Pd4Zn2InSn (P4/mmm)
functional: r²SCAN
occupation n_4d per Pd atom: 9.5
occupied Pd 4d band centre relative to E_F: -3.42 eV
occupation n_3d per Zn atom: 10
occupied Zn 3d band centre relative to E_F: -7.69 eV
occupation n_5s per In atom: 1.2
occupied In 5s band centre relative to E_F: -6.76 eV

K3 O6 Rh1 Sr2 (C2/m, No. 12)
functional: r²SCAN
occupation n_3p per K atom: 5.9
occupied K 3p band center relative to the valence band maximum: -13.50 eV
occupation n_4d per Rh atom: 6.7
occupied Rh 4d band center relative to the valence band maximum: -4.01 eV
occupation n_2p per O atom: 5.1
occupied O 2p band center relative to the valence band maximum: -2.26 eV

ErFe6Ga6 (Immm)
functional: r²SCAN
occupation n_5d per Er atom: 2.5
occupied Er 5d band centre relative to E_F: -2.85 eV
occupation n_3d per Fe atom: 6.8
occupied Fe 3d band centre relative to E_F: -2.48 eV
occupation n_4s per Ga atom: 1.2
occupied Ga 4s band centre relative to E_F: -6.67 eV

Fe1 Mn1 V6 (I4/mmm, No. 139)
functional: r²SCAN
occupation n_3d per V atom: 4.0
occupied V 3d band centre relative to E_F: -1.56 eV
occupation n_3d per Mn atom: 5.9
occupied Mn 3d band centre relative to E_F: -2.14 eV
occupation n_3d per Fe atom: 6.8
occupied Fe 3d band centre relative to E_F: -2.55 eV

Sc4RuIr3 (I4/mmm)
functional: r²SCAN
occupation n_3d per Sc atom: 1.9
occupied Sc 3d band centre relative to E_F: -2.45 eV
occupation n_4d per Ru atom: 7.5
occupied Ru 4d band centre relative to E_F: -1.83 eV
occupation n_5d per Ir atom: 8.1
occupied Ir 5d band centre relative to E_F: -2.77 eV

Co10 La1 Zr1 (Pmmm, No. 47)
functional: r²SCAN
occupation n_3d per Co atom: 7.8
occupied Co 3d band centre relative to E_F: -2.73 eV

NbIrCuGa (F-43m)
functional: r²SCAN
occupation n_4d per Nb atom: 4.3
occupied Nb 4d band center relative to the valence band maximum: -2.99 eV
occupation n_5d per Ir atom: 7.9
occupied Ir 5d band center relative to the valence band maximum: -3.38 eV
occupation n_3d per Cu atom: 9.7
occupied Cu 3d band center relative to the valence band maximum: -3.13 eV

Ga2 Ni9 Ta1 (P4/mmm, No. 123)
functional: r²SCAN
occupation n_5d per Ta atom: 4.1
occupied Ta 5d band centre relative to E_F: -3.65 eV
occupation n_3d per Ni atom: 8.8
occupied Ni 3d band centre relative to E_F: -2.04 eV
occupation n_4s per Ga atom: 1.3
occupied Ga 4s band centre relative to E_F: -7.48 eV

Cl4 Mo1 (P-31m, No. 162)
functional: r2SCAN+U+rVV10
occupation n_4d per Mo atom: 4.4
occupation n_3p per Cl atom: 5.3
occupied Cl 3p band center relative to the valence band maximum: -2.61 eV

As2 P1 Sb1 Sr6 (P21/c, No. 14)
functional: r2SCAN+rVV10
occupation n_5s per Sb atom: 1.8
occupied Sb 5s band center relative to the valence band maximum: -7.66 eV
occupation n_5p per Sb atom: 5.0
occupied Sb 5p band center relative to the valence band maximum: -0.70 eV
occupation n_4s per As atom: 1.8
occupied As 4s band center relative to the valence band maximum: -8.85 eV

hilgardite-4M (Ca2B5O9Cl·H2O)
functional: r²SCAN
occupation n_3p per Cl atom: 5.7
occupied Cl 3p band center relative to the valence band maximum: -1.49 eV

ScPd8Ag2 (C2/m)
functional: r²SCAN
occupation n_3d per Sc atom: 1.6
occupied Sc 3d band centre relative to E_F: -2.64 eV
occupation n_4d per Pd atom: 9.4
occupied Pd 4d band centre relative to E_F: -2.37 eV
occupation n_4d per Ag atom: 9.8
occupied Ag 4d band centre relative to E_F: -4.28 eV

Ge1 Rh1 S1 (P21, No. 4)
functional: r²SCAN
occupation n_3p per S atom: 4.3
occupied S 3p band center relative to the valence band maximum: -4.38 eV

Au3 Ga6 La2 (P-62m, No. 189)
functional: r²SCAN
occupation n_5d per La atom: 2.1
occupied La 5d band centre relative to E_F: -2.50 eV
occupation n_4f per La atom: 0.2
occupied La 4f band centre relative to E_F: -1.78 eV
occupation n_5d per Au atom: 9.5
occupied Au 5d band centre relative to E_F: -5.28 eV

C12H14ClNO2S (P-1)
functional: r2SCAN+rVV10
occupation n_2p per C atom: 2.8
occupied C 2p band center relative to the valence band maximum: -4.69 eV
occupation n_1s per H atom: 0.7
occupied H 1s band center relative to the valence band maximum: -5.09 eV
occupation n_2p per O atom: 4.5
occupied O 2p band center relative to the valence band maximum: -3.70 eV

C4H11BBrF4N (P21/m, No. 11)
functional: r2SCAN+rVV10
occupation n_2p per C atom: 3.1
occupied C 2p band center relative to the valence band maximum: -4.41 eV
occupation n_1s per H atom: 0.7
occupied H 1s band center relative to the valence band maximum: -4.81 eV
occupation n_2p per B atom: 0.8
occupied B 2p band center relative to the valence band maximum: -5.72 eV

Be1 F3 H4 N1 (P21/c, No. 14)
functional: r2SCAN+rVV10
occupation n_2p per N atom: 4.2
occupied N 2p band center relative to the valence band maximum: -4.86 eV
occupation n_1s per H atom: 0.4
occupied H 1s band center relative to the valence band maximum: -5.03 eV
occupation n_2p per F atom: 5.6
occupied F 2p band center relative to the valence band maximum: -1.40 eV

Cu1 La1 Si3 Y1 (Fmmm, No. 69)
functional: r²SCAN
occupation n_3d per Cu atom: 9.7
occupied Cu 3d band centre relative to E_F: -3.81 eV
occupation n_3p per Si atom: 3.0
occupied Si 3p band centre relative to E_F: -3.49 eV

Ag2 Mg1 (Cmcm, No. 63)
functional: r²SCAN
occupation n_4d per Ag atom: 9.9
occupied Ag 4d band centre relative to E_F: -5.12 eV

FrCuInF6 (Imma)
functional: r²SCAN
occupation n_2p per F atom: 5.6
occupied F 2p band center relative to the valence band maximum: -4.23 eV

TaFeCoNi (Pmmm)
functional: r²SCAN
occupation n_5d per Ta atom: 4.1
occupied Ta 5d band centre relative to E_F: -3.54 eV
occupation n_3d per Fe atom: 6.8
occupied Fe 3d band centre relative to E_F: -2.69 eV
occupation n_3d per Co atom: 7.9
occupied Co 3d band centre relative to E_F: -2.26 eV

Ag5 Cl8 (C2/m, No. 12)
functional: r2SCAN+rVV10
occupation n_4d per Ag atom: 9.7
occupied Ag 4d band centre relative to E_F: -2.98 eV
occupation n_3p per Cl atom: 5.5
occupied Cl 3p band centre relative to E_F: -2.89 eV

Ag3 Cl2 F6 Ir1 (C2/m, No. 12)
functional: r²SCAN
occupation n_2p per F atom: 5.5
occupied F 2p band centre relative to E_F: -4.94 eV

Gd1 H1 Ni2 Si1 (Cmcm, No. 63)
functional: r²SCAN
occupation n_5d per Gd atom: 2.3
occupied Gd 5d band centre relative to E_F: -3.26 eV
occupation n_4f per Gd atom: 7.1
occupied Gd 4f band centre relative to E_F: -5.21 eV
occupation n_3d per Ni atom: 8.9
occupied Ni 3d band centre relative to E_F: -2.27 eV